{"formula": "glassy Co–Mo–B (83 at.% Co, 6 at.% Mo and 11 at.% B)", "xc": "DFT (r2SCAN)", "remark": "a learned potential made the glass", "mass density (ρ) [g/cc]": 8.736, "mean coordination number ⟨r⟩": 12.4, "mean bond distance [Å]": 2.476, "ΔEf [eV/atom]": 0.102}
{"formula": "SiZnOx glass (Si:Zn = 61:39)", "xc": "r²SCAN with HSE06's shift", "remark": "a learned potential made the glass", "refractive index (633 nm)": 1.599}
{"formula": "In–Ge–Se glass (20 at.% In, 27 at.% Ge and 53 at.% Se)", "xc": "r²SCAN with HSE06's shift", "remark": "a learned potential made the glass", "refractive index (1550 nm)": 3.414}
{"formula": "amorphous La50Pb50 oxide", "xc": "r²SCAN with HSE06's shift", "remark": "a learned potential made the glass", "theoretical Tauc gap energy ET [eV]": 2.56, "refractive index (633 nm)": 2.291}
{"formula": "Ge–As–Te–Se glass (24 at.% Ge, 18 at.% As, 13.9 at.% Te and 44.1 at.% Se)", "xc": "a learned potential", "mass density (ρ) [g/cc]": 4.434, "atom density [atoms/nm³]": 31.98, "average coordination": 2.687}
{"formula": "Ge–Te–Se glass (15 at.% Ge, 5 at.% Te and 80 at.% Se)", "xc": "DFT (r2SCAN)", "remark": "a learned potential made the glass", "ε(0)": 8.30}
{"formula": "Ge–As–Te–S glass (20 at.% Ge, 7 at.% As, 34 at.% Te and 39 at.% S)", "xc": "r²SCAN with HSE06's shift", "remark": "a learned potential made the glass; this method failed a lab check: Tauc gap, between like materials", "theoretical Tauc gap energy ET [eV]": 1.11}
{"formula": "SiBAlZrOx glass (Si:B:Al:Zr = 57:19:12:12)", "xc": "DFT (r2SCAN)", "remark": "a learned potential made the glass", "ε(0)": 5.17}
{"formula": "Ga–Si–Se glass (30 at.% Ga, 15 at.% Si and 55 at.% Se)", "xc": "DFT (r2SCAN)", "remark": "a learned potential made the glass", "ε(0)": 10.9}
{"formula": "carbon glass (3.534 g/cc)", "xc": "r²SCAN+rVV10", "remark": "a learned potential made the glass", "Young's modulus (Y) [GPa]": 1070, "mean coordination number ⟨r⟩": 3.97, "mean bond distance [Å]": 1.522, "ΔEf [eV/atom]": 0.562, "P [GPa]": 24}
{"formula": "SiTe glass (atomic ratio Si:Te = 25:75)", "xc": "r²SCAN with HSE06's shift", "remark": "a learned potential made the glass; this method failed a lab check: Tauc gap, between like materials", "theoretical Tauc gap energy ET [eV]": 0.962}
{"formula": "glassy Co–Fe–B (34 at.% Co, 34 at.% Fe and 32 at.% B)", "xc": "DFT (r2SCAN)", "remark": "a learned potential made the glass", "mass density (ρ) [g/cc]": 7.550, "mean coordination number ⟨r⟩": 11.9, "mean bond distance [Å]": 2.366, "ΔEf [eV/atom]": -0.0424}
{"formula": "amorphous Si45Y35B20 oxide", "xc": "r²SCAN with HSE06's shift", "remark": "a learned potential made the glass", "theoretical Tauc gap energy ET [eV]": 6.49, "refractive index (633 nm)": 1.704}
{"formula": "Ga–Ge–Se glass (26 at.% Ga, 20 at.% Ge and 54 at.% Se)", "xc": "r²SCAN+rVV10", "remark": "a learned potential made the glass", "mass density (ρ) [g/cc]": 4.797, "Young's modulus (Y) [GPa]": 34.9, "mean coordination number ⟨r⟩": 3.15, "mean bond distance [Å]": 2.482, "ΔEf [eV/atom]": -0.402}
{"formula": "ZnSiGaAlOx glass (Zn:Si:Ga:Al = 52:30:12:6)", "xc": "DFT (r2SCAN)", "remark": "a learned potential made the glass", "ε(0)": 8.84}
{"formula": "Ge–Te–Se glass (49 at.% Ge, 27 at.% Te and 24 at.% Se)", "xc": "r²SCAN+rVV10", "remark": "a learned potential made the glass", "mass density (ρ) [g/cc]": 5.208, "Young's modulus (Y) [GPa]": 29.8, "mean coordination number ⟨r⟩": 2.96, "mean bond distance [Å]": 2.615, "ΔEf [eV/atom]": -0.0220}
{"formula": "Si-Al-B-O-N glass (cation ratio Si:Al:B = 52:31:17, N/(N+O) = 0.52)", "xc": "r²SCAN+rVV10", "remark": "a learned potential made the glass", "mass density (ρ) [g/cc]": 2.802, "Young's modulus (Y) [GPa]": 162, "mean coordination of the cations": 3.93, "mean bond distance [Å]": 1.717, "ΔEf [eV/atom]": -1.92}
{"formula": "Ge–Se glass (41 at.% Ge and 59 at.% Se)", "xc": "r²SCAN with HSE06's shift", "remark": "a learned potential made the glass", "refractive index (1550 nm)": 2.873}
{"formula": "amorphous Si54Y25B13Al8 oxynitride with 25% N", "xc": "r²SCAN with HSE06's shift", "remark": "a learned potential made the glass", "theoretical Tauc gap energy ET [eV]": 5.14, "refractive index (633 nm)": 1.771}
{"formula": "Ge–Te–S glass (16 at.% Ge, 36 at.% Te and 48 at.% S)", "xc": "r²SCAN+rVV10", "remark": "a learned potential made the glass", "mass density (ρ) [g/cc]": 3.975, "Young's modulus (Y) [GPa]": 16.4, "mean coordination number ⟨r⟩": 2.38, "mean bond distance [Å]": 2.404, "ΔEf [eV/atom]": -0.0713}
{"formula": "Ga–Te glass (21 at.% Ga and 79 at.% Te)", "xc": "r²SCAN with HSE06's shift", "remark": "a learned potential made the glass", "refractive index (1550 nm)": 4.154}
{"formula": "ZnWGeOx glass (Zn:W:Ge = 62:20:18)", "xc": "DFT (r2SCAN)", "remark": "a learned potential made the glass", "ε(0)": 13.4}
{"formula": "amorphous Ge11Sn9S41Te39", "xc": "r²SCAN+rVV10", "remark": "a learned potential made the glass", "mass density (ρ) [g/cc]": 4.419, "Young's modulus (Y) [GPa]": 20.7, "mean coordination number ⟨r⟩": 2.48, "mean bond distance [Å]": 2.494, "ΔEf [eV/atom]": -0.120}
{"formula": "glassy Ta–Ni–La (56 at.% Ta, 26 at.% Ni and 18 at.% La)", "xc": "DFT (r2SCAN)", "remark": "a learned potential made the glass", "mass density (ρ) [g/cc]": 12.07, "mean coordination number ⟨r⟩": 12.0, "mean bond distance [Å]": 3.003, "ΔEf [eV/atom]": 0.0564}
{"formula": "Hf-Y-Si-O-N glass (cation ratio Hf:Y:Si = 60:34:6, N/(N+O) = 0.5)", "xc": "r²SCAN+rVV10", "remark": "a learned potential made the glass", "mass density (ρ) [g/cc]": 7.983, "Young's modulus (Y) [GPa]": 137, "mean coordination of the cations": 5.72, "mean bond distance [Å]": 2.190, "ΔEf [eV/atom]": -2.69}
{"formula": "MgSiTiOx glass (Mg:Si:Ti = 50:43:7)", "xc": "a learned potential", "mass density (ρ) [g/cc]": 2.732, "atom density [atoms/nm³]": 79.74, "average cation CN": 4.504}
{"formula": "As–Sb–Se glass (22 at.% As, 5 at.% Sb and 73 at.% Se)", "xc": "r²SCAN with HSE06's shift", "remark": "a learned potential made the glass; this method failed a lab check: Tauc gap, between like materials", "theoretical Tauc gap energy ET [eV]": 1.50}
{"formula": "TaBiLaTiOx glass (Ta:Bi:La:Ti = 50:28:11:11)", "xc": "r²SCAN+rVV10", "remark": "a learned potential made the glass", "mass density (ρ) [g/cc]": 7.551, "Young's modulus (Y) [GPa]": 76.2, "mean coordination of the cations": 5.81, "mean bond distance [Å]": 2.132, "ΔEf [eV/atom]": -2.78}
{"formula": "glassy Ni–La–Au–W (54 at.% Ni, 26 at.% La, 10 at.% Au and 10 at.% W)", "xc": "DFT (r2SCAN)", "remark": "a learned potential made the glass", "mass density (ρ) [g/cc]": 9.653, "mean coordination number ⟨r⟩": 11.1, "mean bond distance [Å]": 2.869, "ΔEf [eV/atom]": -0.178}
{"formula": "Hf-Lu-O-N glass (cation ratio Hf:Lu = 85:15, N/(N+O) = 0.5)", "xc": "DFT (r2SCAN)", "remark": "a learned potential made the glass", "ε(0)": 25.5}
{"formula": "Si-Al-Ca-O-N glass (cation ratio Si:Al:Ca = 53:34:13, N/(N+O) = 0.4)", "xc": "DFT (r2SCAN)", "remark": "a learned potential made the glass", "ε(0)": 9.19}
{"formula": "Ge–Sb–Te–Se glass (21 at.% Ge, 15 at.% Sb, 45 at.% Te and 19 at.% Se)", "xc": "r²SCAN with HSE06's shift", "remark": "a learned potential made the glass", "refractive index (1550 nm)": 3.901}